Task: estimate the r2SCAN result for HfLuGe₄ (Pm).
Answer: density of states within about 0.2 eV of the Fermi energy 0.267 states/eV per atom

Q: What does LDA give for AlGa₂Y₄ (R3̄m)?
A: The density of states within about 0.2 eV of the Fermi energy is 0.866 states/eV per atom.

Task: estimate the LDA result for TiTa2Mo (F-43m) (on the lattice of TiV2Mo).
Answer: density of states within about 0.2 eV of the Fermi energy 1.091 states/eV per atom and average Fermi velocity 5.831 10⁵ m/s

Task: estimate the LDA+SOC result for Pt₂PdFe (P4/mmm) (uniaxial strain ε = -0.75% along [110]).
Answer: density of states within about 0.2 eV of the Fermi energy 1.210 states/eV per atom, maximum spin magnetic moment on a single atom 3.063 μ_B and largest magnitude of the atomic orbital moment μ_L 0.089 μ_B

Q: What does r2SCAN+rVV10 give for Co₄Ru₃Ni (C222)?
A: The density of states within about 0.2 eV of the Fermi energy is 1.052 states/eV per atom, the spin polarization near E_F is -13.27 % and the maximum spin magnetic moment on a single atom is 1.929 μ_B.

Q: What does r2SCAN give for ZnW₃ (Pm3̄n)?
A: The density of states within about 0.2 eV of the Fermi energy is 0.367 states/eV per atom.

Q: What does PBEsol+SOC give for TaNbCSn (P-3m1)?
A: The density of states within about 0.2 eV of the Fermi energy is 0.418 states/eV per atom.

Q: What does LDA give for YB₂C₂ (I4/mcm)?
A: The density of states within about 0.2 eV of the Fermi energy is 0.169 states/eV per atom.

Task: estimate the TM result for Cu₄YSi₂ (I4/mmm).
Answer: density of states within about 0.2 eV of the Fermi energy 0.301 states/eV per atom

Task: estimate the optB88-vdW+SOC result for Ga₂PtRh₃ (P3̄m1) (in the Rh₃NiGa₂ lattice).
Answer: density of states within about 0.2 eV of the Fermi energy 0.506 states/eV per atom

Task: estimate the r2SCAN result for Al₃PdCo₂ (P4/mmm).
Answer: density of states within about 0.2 eV of the Fermi energy 0.292 states/eV per atom

Q: What does LDA+SOC give for YCd2 (P6/mmm)?
A: The density of states within about 0.2 eV of the Fermi energy is 0.711 states/eV per atom and the average Fermi velocity is 5.274 10⁵ m/s.

Task: estimate the rev-vdW-DF2 result for CuRhTi (C2/c).
Answer: density of states within about 0.2 eV of the Fermi energy 0.508 states/eV per atom

Task: estimate the TM result for Cu₄SiP (R3̄m) (remark: doubtful: the cell isn't fully relaxed).
Answer: density of states within about 0.2 eV of the Fermi energy 0.375 states/eV per atom

Task: estimate the HSE06 result for AlGaPd₂Ag₄ (P6̄m2).
Answer: density of states within about 0.2 eV of the Fermi energy 0.361 states/eV per atom

Task: estimate the r2SCAN result for InPt₃ (P6₃/mmc).
Answer: density of states within about 0.2 eV of the Fermi energy 0.808 states/eV per atom